Computed values

reaction Ru(cymene)(chd)* → Ru(chd)* + cymene* on Ru(10-15) precovered with 11.8 H per nm², 1.69 nm² cell, chd: 1,3-cyclohexadiene, cymene: p-cymene | harmonic transition-state theory on RPBE//rev-vdW-DF2 (remark: an adsorbate's ring lies on the surface, and has nearly left its metal; an adsorbed state may be short-lived; it may split as it lands; the barrier may be far too high, as the path may not begin at the reactant's lowest pose; the barrier may be far too high, as the top wasn't joined to the reactant; no saddle, as the path falls straight to the products; may be too fast, as any rise to the separated fragments isn't counted; the reactant is unbound in this method, so this means little) | log₁₀ of the forward rate constant k_f (s⁻¹) at 200 °C 11.0 | log₁₀ of the forward rate constant k_f (s⁻¹) at 300 °C 11.4 | log₁₀ of the forward rate constant k_f (s⁻¹) at 400 °C 11.6
polar Pca2₁ phase of ZrO2 with 3.12 cat.% Ba and 6.25 cat.% Ta, stress-free, one quasi-random Zr29Ta2BaO64 cell, uniform polarization reversal with the polar and spacer layers swapping roles | r²SCAN+rVV10 (remark: not checked against measurements) | polarization reversal barrier 38.3 meV per formula unit | energy difference between the reversed and initial states at fixed dopant positions 0.3 meV per formula unit | P_sp (half the switching charge along c) 53.4 μC cm⁻²
CdI2-type hafnium disulfide, hafnium-site strontium | r²SCAN+rVV10 | Bader charge of the Sr atom in charge state +2 1.61 e | Bader charge of the Sr atom in charge state 0 1.53 e | Bader charge of the Sr atom in charge state -2 1.42 e
SiH2CH3/iPr-amd-covered CoSi2(111) (Si-terminated, 1.3 iPr-amd/nm²), 1.49 nm² cell, iPr-amd: N,N'-diisopropylacetamidinate | optB88-vdW//rev-vdW-DF2 (remark: the same calculation in rev-vdW-DF2 missed its lab check on clean surfaces) | ΔE_f (vs. CH4(g), SiH4(g), H2(g)) -0.34 eV
alpha-alumina, complex formed by aluminum-site zinc and aluminum-site carbon, charge +3, spin 3/2, about C3 symmetry, nucleus: C with 3 O at 1.29 Å, part of the defect, 2.86 Å from the atom with the most spin | hybrid DFT (HSE06) (remark: a state with opposed spins is lower; the ground state is unsure) | smallest-magnitude principal value of the ¹³C hyperfine tensor -0.17 MHz | ¹³C hyperfine principal value A_2 (intermediate in magnitude) -0.17 MHz | largest-magnitude principal value of the ¹³C hyperfine tensor 0.72 MHz | core contribution to A_iso(¹³C) -0.01 MHz
B at the Σ3 (112)[1-10] symmetric tilt grain boundary (coherent twin) in bcc W, interstitial, 8.13 solute atoms per nm² | r²SCAN + Landauer transport (remark: this method missed its lab check on pure metals' clean boundaries; may not be converged) | ΔRA relative to the clean boundary 0.306 fΩ m² | AR 1.30 fΩ m² | mean electron reflectivity 52.2 % | Landauer conductance divided by cross-sectional area 0.4008 ×10¹⁵ S/m²
bare Ir(111), band of the O-C stretch of CH3 bonded to O (one mode per cell) at the reacting site before the step OMe* + H* → MeOH (earlier: MeOH dissociates at a bond to H), 1.0 nm² cell | rev-vdW-DF2 | mean length of the bonds involved in the stretch 1.400 angstrom
HfO2 on SiO2/Si(001), O atom (bonded to 3 Hf at 1.98 to 2.16 Å; 1.6 Å from the defect's centre; 0.9 Å into the amorphous HfO2 from the SiO2/HfO2 interface nearest the channel's upper face) at an O vacancy (charge 0; 1.6 Å into the amorphous HfO2 from the SiO2/HfO2 interface nearest the channel's upper face) in a stack | HSE06 ΔSCF (remark: atoms' shifts narrowly missed their lab check; one small model of the interface; atoms move off their sites; the defect has rebonded away from its first site; includes this model's interface dipole) | shift in the oxygen 1s binding energy from its average in the interior of the amorphous SiO2 on the channel's upper face in the structure without the defect -1.49 eV
GaAlAs2 (P-4m2) with Be on 6.25% of the Ga sites (6.8×10²⁰ cm⁻³), ordered alloy, periodic array of neutral dopants, at the undoped r2SCAN lattice, no spin-orbit coupling | LAK on r²SCAN geometries (remark: the same calculation in HSE06 missed its lab check) | ΔE_BM (pristine host, rigid-band model, equal hole density) 0.220 eV | optical effective mass of the undoped host at the same hole concentration in the rigid-band approximation 0.498 m₀ | unscreened plasmon energy of the undoped host at matched hole density in the rigid-band approximation (RBA) 1.38 eV
near-interfacial oxygen vacancy in the HfO2/Ge(001) system, 0.2 Å into the amorphous HfO2 from interface 2, the lower (001) face of Ge against HfO2, at a site bonded to 2 Ge + 1 Hf | hybrid DFT (HSE06) (remark: one site in one model; a metastable level; includes a wider rearrangement of the stack; the carrier is trapped on other atoms nearby; a lower structure may be missing; this method missed its lab check; includes rebonding) | optical (vertical) transition level ε_opt(+2→+1) above the valence band edge of Ge 0.44 eV | Franck-Condon shift in the final state of the +2 → +1 charge transition 0.37 eV | optical (vertical) transition level ε_opt(+1→+2) above the valence band edge of Ge -0.01 eV | Franck-Condon shift in the final state of the +1 → +2 charge transition 0.09 eV | mass-weighted atomic displacement on charge capture or emission, ΔQ (+2/+1) 7.5 amu^½ Å
HZO [Pc, No. 7], hafnium-site lanthanum, net spin 3 μB at charge +2 and 2 μB at charge +1 | HISS + one-dimensional multiphonon theory with HSE06 coupling (remark: the same atoms are lower as another defect; the spin is unsure; the host also self-traps holes; such values missed their lab check badly, and real capture can be far faster) | hole trapping cross-section at 300 K, direct multiphonon mechanism, trap charge +1 before capture 1.6e-16 cm²
a Ga vacancy near the interface of SiO2 on the polar faces of Al0.25Ga0.75N, 3.9 Å into the Al0.25Ga0.75N from interface 2, the N face, (000-1), of Al0.25Ga0.75N against SiO2, at a site bonded to 4 N | DFT (r2SCAN) (remark: one site in one model; one charge is only metastable; the defect moves or rebonds away from this site; includes a wider rearrangement of the stack; not converged with the cell's size; the same calculation in HSE06 missed its lab check) | ε(+4/+3) − E_VBM, Al0.25Ga0.75N -0.16 eV
Si substituting for Hf near the interface of orthorhombic-phase Hf0.5Zr0.5O2(100) on amorphous SiO2, 6.3 Å into the orthorhombic Hf0.5Zr0.5O2 from interface 1, at a site bonded to 7 O | TASK (remark: one site in one model; a metastable level in HSE06; the same calculation in HSE06 missed its lab check) | thermodynamic transition level (+1/0) with respect to the valence band maximum of orthorhombic Hf0.5Zr0.5O2 0.32 eV | thermodynamic transition level (0/-1) with respect to the valence band maximum of orthorhombic Hf0.5Zr0.5O2 4.88 eV | thermodynamic transition level (-1/-2) with respect to the valence band maximum of orthorhombic Hf0.5Zr0.5O2 4.90 eV
Rh(C2H4)2Cp adsorbed on Rh(211) precovered with 7.3 CO per nm², 1.78 nm² cell | rev-vdW-DF2 (remark: this method missed its lab check on clean surfaces) | formation energy (against Rh(C2H4)2Cp(g)) -1.56 eV | change in adsorption energy relative to the clean surface (positive = weaker binding) 1.41 eV
Zn2SnO4 (P4122), with 6.25% of Zn replaced by Ge (1.5 × 10^21 cm^-3), periodic array of neutral dopants, site beside 4 O, at the undoped r2SCAN lattice, site symmetry 2 | DFT (r2SCAN) (remark: not checked against measurements; another form is close in energy, and other methods may prefer it) | avg. NN bond length at the Ge atom 2.100 angstrom | minimum nearest-neighbor bond length d_min of Ge 2.016 angstrom | length of the longest bond between germanium and its nearest neighbours 2.184 angstrom | distance of Ge from the ideal lattice position 0.03 angstrom | mean nearest-neighbour distance at the substitution site in the pristine host 1.994 angstrom | average linear lattice strain if the cell were allowed to relax 0.436 %
alpha-As2Te3 [C2/m], K on As's site, on the 4i site with 3 Te neighbours at a mean 2.67 Å | hybrid DFT (HSE06) | K–Te nearest-neighbour bond length for charge 0 3.30 angstrom | off-center distance of the K dopant, charge state 0 0.65 angstrom | K–As nearest-neighbour bond length for charge -2 3.20 angstrom | off-center distance of the K dopant, charge state -2 0.91 angstrom
substitutional chlorine impurity (Cl_O) in amorphous In-Ga-Zn-O of composition In:Ga:Zn = 10:1:1, mean over sites | DD-PBE0 (remark: a learned potential made the glass; not checked against measurements; a lower hop is often missed; one hop doesn't show how mobile it is) | lowest single-hop migration barrier of Cl, charge +1 1.62 eV
amorphous In-Ga-Zn oxide (In:Ga:Zn = 4:1:1), In atom (with a share of the trapped electrons; neighbours O at 2.17, 2.20, 2.23 and 2.37 Å; nearest metal In at 2.81 Å; 2.63 Å from the defect) at interstitial H (charge -1; as a hydroxyl; nearest metals In at 2.6 Å, In at 2.6 Å, In at 2.7 Å, Ga at 3.1 Å and In at 3.1 Å) | HSE06 on r²SCAN geometries (remark: such values missed their lab check, which had only other elements; a learned potential made the glass; metals trap two of the electrons, and in HSE06 such forms are almost never as stable as charge +1; includes a lasting rearrangement of the glass) | indium-115 quadrupolar coupling C_Q -283 MHz | asymmetry parameter of the nuclear quadrupole interaction 0.72
PtAl2 [Fm-3m], Y migration by the vacancy mechanism, on Al's site, paired with a vacancy of Al | RPBE on r²SCAN geometries (remark: not checked against measurements; may not be converged with the cell's size) | solute–vacancy binding energy (positive = attractive) 0.62 eV
a bilayer of α-In2Se3-type Ga2Te3 (fourfold side up) on α-In2Se3-type Ga2Te3 (fourfold side down) sliding from AbBcA BaCcB to AbBcA CbAaC stacking, sites lettered from the bottom, anions in capitals | optB86b-vdW (remark: not checked against measurements; a layer's own planes slip at some shifts, so it may keep its form only by symmetry) | lattice constant a (taken from the isolated layer and kept fixed) 4.109 angstrom
a-InGaZnO4 (cooling rate 3 K/ps), O atom (bonded to 2 In, 1 Ga and 1 Zn; to 1 In, 1 Ga and 1 Zn without the defect; 2.65 Å from the defect) at an O vacancy with one H 3.7 Å away (charge -1; as H on metal; the missing O was bonded to 1 In, 1 Ga and 2 Zn; the metals nearest to the vacant site are Ga at 1.2 Å, Ga at 1.7 Å, Ga at 2.8 Å, Zn at 3.0 Å and In at 3.3 Å) | DFT (r2SCAN) (remark: such values missed their lab check; a learned potential made the glass; it may ionize in a larger cell; metals trap two of the electrons, and in HSE06 such forms are almost never as stable as charge +1) | ¹⁷O NMR quadrupolar coupling parameter C_Q -2.89 MHz | asymmetry parameter of the nuclear quadrupole interaction 0.78
reaction Zr(CH3O)(MeCp)2(CH3)* → Zr(cyclo[C(CH2)CHCHCHCH])(CH3O)(MeCp)(CH3)* + H* on Si-terminated ZrSi2(021) (axes c < a < b) | rev-vdW-DF2 (remark: this method puts whole depositions too far uphill) | surface reaction energy ΔE, each adsorbate in its own cell -0.06 eV
α-cristobalite SiO2(101) with 4.9 single silanols per nm², reaction O-H* + Ge(OEt)4 → O-Ge(OEt)3* + EtOH (first ligand exchange), 1.63 nm² cell | r²SCAN+rVV10 (remark: this method missed its lab check on barriers) | activation energy from the adsorbed state 0.79 eV | ΔE_TS (vs. separated reactants) -0.58 eV
4H-silicon carbide, complex formed by interstitial fluorine and carbon-site boron, 4H polytype, charge +2, on the C site with 4 Si at 1.89 Å, atom: Si with 3 C at 1.82 to 1.83 Å and 1 F at 1.85 Å, 1.9 Å from the defect | DFT (r2SCAN) | net Bader charge on Si in the ground state 2.76 e | Δq_Bader(Si) relative to the pristine bulk 0.03 e
iridium oxide [P42/mnm, No. 136], iridium-site zirconium | DFT (r2SCAN) (remark: not checked against measurements) | solution energy of Zr relative to bulk Zr and bulk Ir -7.08 eV
Ge [Fd-3m], Cr on Ge's site at the perfect screw dislocation, Burgers vector 1/2⟨110⟩, line along ⟨110⟩, core structure: glide set, reconstructed with a double period, one defect per 16.1 Å of line | DFT (r2SCAN) (remark: not checked against measurements) | (0/-1) transition level above the bulk valence band maximum for the defect in bulk material 0.32 eV
oxalic acid cleavage of the Zr-O bond in Zr(OH)3-OZr(OH)3, a cluster model of ZrO2, in aqueous solution, 3 further explicit waters, etchant at 1 mol/L, a path on which the metal first binds the new group | r²SCAN-D4/SMD//B3LYP-D4 (remark: this method missed its lab check; includes the metal's uptake of water; the metal may hold too few waters; forms with a further bridge, which can be much lower, were left out) | ΔG(separated reactants → reactant complex) at 25 °C -87.4 kJ mol⁻¹ | G(first intermediate) − G(separated reactants) at 25 °C (intermediate with the bond intact and a new non-water group on the metal) -114.7 kJ mol⁻¹ | ΔG_TS2 relative to the free reactants (Zr-O bond forming, T = 25 °C) -107.0 kJ mol⁻¹ | G(INT2) − G(separated reactants) at 25 °C (bond intact, new non-aqua ligand on the metal) -146.2 kJ mol⁻¹ | G(TS3, Zr-O breaking) − ΣG(isolated reactants) at 25 °C -103.8 kJ mol⁻¹ | ΔG_PC relative to isolated reactants (T = 25 °C) -141.2 kJ mol⁻¹
one Sc atom on free-standing monolayer 1H-MoSe2 with O in place of one Se of the upper face, at its deepest site | r²SCAN+rVV10 | height relative to the layer mid-plane (negative below) 2.16 angstrom | q_Bader(Sc) 1.63 e | Hirshfeld moment on Sc 0.03 μ_B | net magnetic moment (spin) 1 μ_B | distance of closest approach between Sc and O atoms 1.84 angstrom | distance of closest approach between Sc and Se atoms 2.65 angstrom
amorphous mixed oxide of indium, gallium and zinc in the atomic proportions 1:3:6, Ga atom (bonded to 4 O; 3.53 Å from the defect) at an O vacancy (charge 0; the missing O was bonded to 1 Ga and 3 Zn; nearest metals Ga at 1.6 Å, Zn at 1.6 Å, Zn at 2.1 Å, Zn at 2.4 Å and Ga at 3.4 Å) | DFT (r2SCAN) (remark: such values missed their lab check; a learned potential made the glass) | ⁷¹Ga quadrupole coupling C_Q (eQV_zz/h) 15.4 MHz | asymmetry parameter of the nuclear quadrupole interaction 0.60
SiH3CH3(ads) → SiH2CH3(ads) + H(ads) on Si-terminated Mo3Si(110), N(CH3)2-precovered at 3.7 nm⁻², 1.35 nm² cell | rev-vdW-DF2 (remark: this method missed its lab check on clean surfaces' barriers; the layer rearranges into a higher form than its reference, and a lower one may exist; the search may have missed a lower arrangement of the layer) | activation energy (E_a) relative to the adsorbed reactant state 0.43 eV | reverse activation barrier from the separately adsorbed products 0.42 eV | E_a,app (from the gas-phase reactant) -0.61 eV | transition-state destabilization relative to the clean surface, both energies referenced to the gas (positive = less stable) 0.51 eV
intermediate formed when Sc(CH3)Br2 undergoes gas-phase ligand exchange with Al(CH3)3 to yield Sc(CH3)2Br and Al(CH3)2Br, singlet, with both the old and the new bonds | PBE0-D3(BJ)//ωB97X-D3(BJ) (remark: not checked against measurements) | H − H(separated reactants) at 298 K -142.2 kJ mol⁻¹
SiH(NMe2)3 adsorbed on fluorinated rutile TiO2(110), with 5.2 terminal F and 5.2 bridging F per nm², coverage 0.87 per nm², intact | RPBE-D3//r²SCAN+rVV10 (remark: not checked against measurements; its spin isn't that in which it was relaxed; the gap nearly closes, so it's sensitive to the cell and method; depends on the slab's thickness; the surface is metastable, as it has a lower form; at best metastable, as a reacted form is lower in r2SCAN+rVV10) | adsorption energy E_ads (negative = exothermic) -1.20 eV